Calculated properties

α-cristobalite SiO2(101) with 4.9 single silanols per nm², band of the antisymmetric deformation of CH3 bonded to Si (6 modes per cell) at the reacting site before the step O-SiMe3* + AlMe3 → O-AlMe2* + SiMe4 (earlier: SiMe3(NMe2) binds at O-H and loses NMe2 as HNMe2), 1.6 nm² cell | r²SCAN+rVV10 (remark: not checked against measurements) | infrared intensity I⊥ (per cell, field perpendicular to the surface plane) 9.4 km/mol